Computed values

Formula  System  Method  Remark  Thermodynamic energy threshold E_thr at 0 K [eV]
electron-impact ion-pair formation from gas-phase Cr(CO)4(PH3) producing Cr(CO)3(PH3)⁻ and CO⁺  -  PBE0-D3(BJ)//ωB97X-D3(BJ)  not checked against measurements  14.49
gas-phase dissociative ionization e⁻ + MgCp(NEt2) → Mg(NEt2) + Cp⁺ + 2 e⁻  -  PBE0-D3(BJ)//ωB97X-D3(BJ)  not checked against measurements  11.75
the gas-phase dissociative ionization e⁻ + ZrF4(PH3) → ZrF4 + PH3⁺ + 2 e⁻  -  CCSD(T)//ωB97X-D3(BJ)  not checked against measurements  10.20
gas-phase dissociative ionization e⁻ + Co(CO)2(NO)(NMe3) → Co(CO)2(NO) + NMe3⁺ + 2 e⁻  -  r2SCAN-D4//ωB97X-D3(BJ)  not checked against measurements  8.75
the gas-phase dissociative ionization e⁻ + NbF5(py) → NbF5 + pyridine⁺ + 2 e⁻  py: pyridine  ωB97M-V//ωB97X-D3(BJ)  not checked against measurements  10.44
the gas-phase dissociative ionization e⁻ + Co(SiH3)(CO)2 → Co(SiH3)(CO)⁺ (rearranged) + CO + 2 e⁻  -  ωB97M-V//ωB97X-D3(BJ)  not checked against measurements; a ground state's spin is unsure; spin-contaminated  8.29
gas-phase dissociative electron attachment e⁻ + TeMe(NEt2) → TeMe + NEt2⁻  -  r2SCAN-D4//ωB97X-D3(BJ)  not checked against measurements  0.83
the gas-phase dissociative ionization e⁻ + AsMe2(OtBu) → AsMe(OtBu) + CH3⁺ + 2 e⁻  -  B2GP-PLYP-D3(BJ)//ωB97X-D3(BJ)  not checked against measurements  12.39